{"compound": "ScSnO2", "space_group": "R-3m, No. 166", "method": "PBEsol", "heat of formation [eV per atom]": -2.53}
{"compound": "LaCuTe", "space_group": "P4/nmm", "method": "PBEsol+D3(BJ)", "remark": "doubtful: it includes the strain energy of another functional's geometry", "heat of formation [eV per atom]": -0.59}